At the HSE06 on r2SCAN geometries level, a Zn atom (neighbours O at 1.88, 1.99 and 2.02 Å; nearest metal Ga at 2.84 Å; 1.96 Å from the defect) at an O vacancy (charge +1; the missing O was bonded to 1 Ga and 3 Zn; nearest metals Ga at 1.6 Å, Zn at 2.0 Å, Zn at 2.7 Å, Zn at 2.8 Å and Ga at 3.6 Å) in amorphous InGaZnO₄ (a-InGaZnO₄) (remark: a learned potential made the glass; this form is never the stable one in HSE06) shows a net s spin on the atom (in its PAW sphere) of 0.012 electrons, a net p spin on the atom (in its PAW sphere) of 0.029 electrons and a net d spin on the atom (in its PAW sphere) of 0.019 electrons. According to optB88-vdW//rev-vdW-DF2, the reaction MoF5* + B* → MoF4* + BF* on Mo(110) (remark: this method puts whole depositions too far uphill) has a reaction energy (each species adsorbed separately) of -0.99 eV. According to PBEsol, the band of the Si-B stretch of B bonded to two Cl and Si (mixed with the symmetric B-Cl stretch of Cl bonded to B; one mode per cell) at the reacting site after the step Si-H* + BCl3 → Si-BCl2* + HCl on H-saturated Si(100)-2×1 (two H per dimer, one on each Si) (supercell cross-section 1.2 nm²) (remark: the product may have lower forms) has a harmonic wavenumber of 851 cm-1. At the RPBE on r2SCAN geometries level, vacancy-mediated migration of Sn in NiAl in #221 (replacing aluminum, with an aluminum-site vacancy as its partner) (remark: not checked against measurements; an upper bound; activation energies built on it missed their lab check) shows a migration barrier (in all three dimensions) of 1.97 eV and a top of the highest hop in which the guest moves (above the lowest guest-vacancy pair) of 1.40 eV. According to HISS, V_O near the a-Al₂O₃/a-InGa₃Zn₂O₈ interface (5.2 Å into the amorphous Al2O3 from interface 1, total charge +2, reaction: H in the O vacancy + H on a nearby anion → the vacancy + H2) (remark: one path at one site in one model; the H2 is bound to the site; the reactants have a lower arrangement; the products have a lower arrangement; not checked against measurements) has a reaction energy (final less initial state) of 1.12 eV. According to harmonic transition-state theory on r2SCAN+rVV10//rev-vdW-DF2, the surface reaction cyclo[C(CH₂CH₃)(SiI₂)CHCHCHCH](ads) → EtCp(ads) + SiI₂(ads) on CoSi₂(111) with Si termination (remark: the same calculation in rev-vdW-DF2 missed its lab check on barriers) has a log10 of the forward rate constant in s⁻¹ (200 °C) of 5.6, a log10 of the forward rate constant in s⁻¹ (300 °C) of 6.9, a log10 of the forward rate constant in s⁻¹ (400 °C) of 7.8 and a log10 of the backward rate constant in s⁻¹ (300 °C, per site at unit coverages) of 2.3. At the CCSD(T)//ωB97X-D3(BJ) level, the gas-phase ion-pair formation e⁻ + GeMe2(NH2) → GeMe2⁺ + NH2⁻ + e⁻ (remark: not checked against measurements) shows a thermochemical threshold energy at 0 K of 9.76 eV. At the optB88-vdW//rev-vdW-DF2 level, the reaction CH3Br* → CH3* + Br* on Si-terminated tetragonal WSi2(112) (remark: the same calculation in rev-vdW-DF2 missed its lab check) shows an activation barrier from the adsorbed reactant of 0.46 eV and an energy of the transition state relative to the gas-phase reactant of 0.00 eV. According to scalar-relativistic LDA, the potassium–titanium neutral-atom pair in isolation (classical trajectories on the repulsive branch of the lowest potential curve found, at the stated c.m. energy) (remark: not checked against measurements) has a momentum-transfer cross section (at 100 eV) of 3.38 Å², a momentum-transfer cross section (at 300 eV) of 1.93 Å², a momentum-transfer cross section (at 1000 eV) of 0.950 Å² and a momentum-transfer cross section (at 3000 eV) of 0.432 Å². According to detailed balance with unit sticking on rev-vdW-DF2, HN(CH₃)₂* on Ru(0001) (remark: this method missed its lab check on binding energies) has a log10 of the desorption rate constant in s⁻¹ (200 °C) of 2.8, a log10 of the desorption rate constant in s⁻¹ (300 °C) of 5.2 and a log10 of the desorption rate constant in s⁻¹ (400 °C) of 6.9. According to r²SCAN, the O-site N dopant in amorphous InGaZnO (In/Ga/Zn = 5/1/3) (oxygen site, original nearest neighbors: Zn 1.99 Å, In 2.05 Å, In 2.09 Å) (remark: a learned potential made the glass; not checked against measurements, and a related check on crystals missed; a single hole may be bound too weakly; one site in one model) has a transition level below conduction band (+1/0) of 1.03 eV and a transition level above valence band (+1/0) of 0.05 eV. At the HSE06 level, the Ti-vacancy pair (Ti(Hf)–v(O)) in o-HfO₂ in #29 (ground-state structure at each charge state q) (remark: its two charges lie on unlike sites or axes; not checked against measurements) shows a transition level above valence band (+2/+1) of 3.35 eV, a pressure coefficient of the transition level's height above the valence band (+2/+1) of 11 meV/GPa and a pressure coefficient of the transition level's depth below the conduction band (+2/+1) of -2 meV/GPa. According to r²SCAN, the Σ57 (227)[1-10] symmetric tilt grain boundary in fcc Al has a shortest Al-Al distance of 2.60 Å. According to r2SCAN+rVV10, a surface Ge atom (bonded to 3 Si, and to Si of the adsorbate; 0.4 Å below the adsorbate-free surface's top heavy atom) beside reacted SiMe2(NMe2)2 (split into C4H12NSi (on Ge and Si) and C2H6N (on Si)) on uncovered (100) face of Si₀.₅Ge₀.₅, reconstructed into asymmetric dimers with primitive (2×2) periodicity (surface coverage 0.82 nm⁻²) (remark: one random arrangement of the alloy; other products may be lower) has a shortest bond length Ge-Si of 2.40 Å, a longest bond length Ge-Si of 2.46 Å and a bond length Ge-Si (to the adsorbate) of 2.42 Å. At the DD-PBE0 level, nitrogen substituting for oxygen in amorphous indium zinc oxide with In:Zn = 1:2 (site: O, original neighbors: Zn 1.92 Å, Zn 1.99 Å, Zn 2.06 Å, In 2.28 Å, Fermi level: CBM, reference states: ½N₂ and ½O₂) (remark: a learned potential made the glass; not checked against measurements, and a related check on crystals missed; a single hole may be bound too weakly; one site in one model) shows a formation energy (charge 0) of 4.34 eV. At the r²SCAN level, the As-O pair (As(Si)–Oᵢ) in alpha-quartz SiO₂ in #154 (defect charge of -1) (remark: such values missed their lab check) shows an initial-state O 1s binding-energy shift from the perfect crystal (one atom 3.1 Å from the defect's centre) of -2.08 eV, an initial-state O 1s binding-energy shift from the perfect crystal (one atom 3.2 Å from the defect's centre) of -1.51 eV, an initial-state O 1s binding-energy shift from the perfect crystal (one atom 3.3 Å from the defect's centre) of -1.38 eV, an initial-state O 1s binding-energy shift from the perfect crystal (one atom 3.4 Å from the defect's centre) of -0.77 eV, an initial-state O 1s binding-energy shift from the perfect crystal (one atom 3.9 Å from the defect's centre) of -0.91 eV and an initial-state O 1s binding-energy shift from the perfect crystal (one atom 5.3 Å from the defect's centre) of -1.12 eV.